Simulation summary

With DFT (r2SCAN), we obtain for Pd$_{2}$Al (space group Pnma) a field gradient Vzz (Al) of 1.61 ×10²¹ V/m², a field gradient's asymmetry (Al) of 0.03, a quadrupole coupling size (Al) of 5.72 MHz and a highest NQR line (Al) of 1.72 MHz.